DFT results

## NbO2 [Pbca]
MACE-MPA-0 (machine-learned potential) results
energy relative to the I41/a structure: 55.52 meV/atom